Computed values

1. Bi₂ZnB₂O₇ (#32): r²SCAN effective hole mass along the crystallographic c axis 3.8 mₑ, effective hole mass parallel to a 5.7 mₑ, m_h* along b 8.4 mₑ
2. Cs₃Tl₃PbCl₈ (#166): r2SCAN+rVV10 hole effective mass in the ab plane 5.6 mₑ, effective hole mass along the crystallographic c axis 8.2 mₑ
3. KNaAuBi (P21/m): r2SCAN+rVV10 m_h* along b 0.38 mₑ, hole eff. mass (11° from [101]) 0.60 mₑ, hole eff. mass (20° from [101̄]) 2.3 mₑ
4. Li₂CuInF₈ (#65): r²SCAN effective hole mass parallel to a 3.8 mₑ
5. LaAcCr₂O₈ (#119): r2SCAN+U hole effective mass in the ab plane 4.3 mₑ, effective hole mass along the crystallographic c axis 4.8 mₑ
6. MoO₂(OH)₂·H₂O (#7): r2SCAN+rVV10 m_h at 2° to [001] 2.2 mₑ, m_h* along b 11 mₑ, effective hole mass along a direction tilted 2° from the normal to the b–c plane 16 mₑ
7. Li₂Ba₂UN₄ (#12): r²SCAN effective hole mass parallel to a 0.98 mₑ, m_h* along b 0.99 mₑ, hole effective mass m_h* normal to the (001) plane 5.6 mₑ
8. Fr₂CaCl₄ (#139): r2SCAN+rVV10 hole effective mass in the ab plane 7.6 mₑ, effective hole mass along the crystallographic c axis 4.2 mₑ
9. RhAsTe (#29): r²SCAN m_h* along b 0.28 mₑ, effective hole mass parallel to a 0.29 mₑ, effective hole mass along the crystallographic c axis 0.47 mₑ
10. DyAlO₃ perovskite: r²SCAN effective hole mass parallel to a 1.8 mₑ, m_h* along b 2.1 mₑ, effective hole mass along the crystallographic c axis 3.9 mₑ
11. CsGeClF₂ (#11): r2SCAN+rVV10 effective hole mass parallel to a 0.41 mₑ, m_h* along b 4.3 mₑ
12. AgBr₅ (#11): r2SCAN+rVV10 m_h* along b 0.97 mₑ, effective hole mass parallel to a 1.0 mₑ, hole effective mass m_h* normal to the (001) plane 17 mₑ
13. BaSr₂Hf₂O₇ (#139): r²SCAN hole effective mass in the ab plane 2.5 mₑ, effective hole mass along the crystallographic c axis 1.3 mₑ
14. CsK2OI (P4/mmm): r2SCAN+rVV10 hole effective mass in the ab plane 22 mₑ, effective hole mass along the crystallographic c axis 0.36 mₑ
15. La₆NiGe₂S₁₄ (#143): r²SCAN hole effective mass in the ab plane 3.2 mₑ, effective hole mass along the crystallographic c axis 5.2 mₑ
16. CdTe (#61): r2SCAN+rVV10 effective hole mass parallel to a 0.24 mₑ, m_h* along b 1.1 mₑ, effective hole mass along the crystallographic c axis 1.3 mₑ; vs expt.: CdTe (F-43m): hole mass 0.72 m_e; CdTe (zincblende, F-43m): hole mass 0.75 m_e (300 K)
17. K₂PbP₂O₇ (#2): r²SCAN hole effective mass m_h* at 6° from [010] 4.4 mₑ, hole eff. mass (15° from [101̄]) 38 mₑ, hole eff. mass (25° from [111]) 50 mₑ
18. Rb₃Tl₃MgCl₈ (#166): r2SCAN+rVV10 hole effective mass in the ab plane 2.8 mₑ, effective hole mass along the crystallographic c axis 0.92 mₑ
19. CsRbCu₂F₈ (#82): r²SCAN hole effective mass in the ab plane 39 mₑ, effective hole mass along the crystallographic c axis 29 mₑ
20. TeO2 (C2/c): r2SCAN+rVV10 hole effective mass at 34 degrees from the direction perpendicular to the ab plane 0.52 mₑ, m* of holes at 34° from the a-axis 1.8 mₑ, m_h* along b 2.8 mₑ
21. SrZr4(PO4)6 (R-3): r²SCAN hole effective mass in the ab plane 24 mₑ, effective hole mass along the crystallographic c axis 18 mₑ
22. Rb₂SnS₃ (#12): r2SCAN+rVV10 m_h* along b 0.76 mₑ, hole effective mass at 17 degrees from the direction perpendicular to the ab plane 12 mₑ, m* of holes at 17° from the a-axis 33 mₑ
23. CaGeF₆ (#148): r²SCAN hole effective mass in the ab plane 46 mₑ, effective hole mass along the crystallographic c axis 30 mₑ
24. C₂₀H₂₈Cd₃N₂O₂₀ (#2): r2SCAN+rVV10 m_h at 2° to [001] 3.7 mₑ, hole effective mass at 12° from the normal to the ac plane 17 mₑ
25. Gd₃CBr₅ (#2): r2SCAN+rVV10 hole effective mass m_h* at 12° from [010] 0.69 mₑ, hole effective mass at 21 degrees from the direction perpendicular to the ab plane 3.7 mₑ, effective hole mass along a direction tilted 5° from the normal to the b–c plane 12 mₑ
26. AmBr₂ (#62): r2SCAN+rVV10 m_h* along b 8.2 mₑ, effective hole mass along the crystallographic c axis 38 mₑ
27. Ba₂YScS₅ (#36): r2SCAN+rVV10 m_h* along b 0.44 mₑ, effective hole mass along the crystallographic c axis 1.9 mₑ, effective hole mass parallel to a 1.9 mₑ
28. Ga3AsTe3 (Pmn21): r2SCAN+rVV10 effective hole mass parallel to a 0.21 mₑ, effective hole mass along the crystallographic c axis 0.95 mₑ
29. TaO(PO₄) (#9): r²SCAN hole eff. mass (3° from [101̄]) 1.8 mₑ, hole eff. mass (3° from [101]) 4.7 mₑ, m_h* along b 12 mₑ
30. B₁₈H₁₆S₂ (#14): r2SCAN+rVV10 effective hole mass along a direction tilted 29° from the normal to the b–c plane 5.6 mₑ, m_h* along b 9.1 mₑ, hole eff. mass (9° from [101̄]) 20 mₑ
31. Y₂HfO₅ (#63): r²SCAN effective hole mass along the crystallographic c axis 1.1 mₑ, m_h* along b 4.0 mₑ, effective hole mass parallel to a 4.1 mₑ
32. LiTl₂AgSe₄ (#82): r2SCAN+rVV10 hole effective mass in the ab plane 0.81 mₑ, effective hole mass along the crystallographic c axis 0.90 mₑ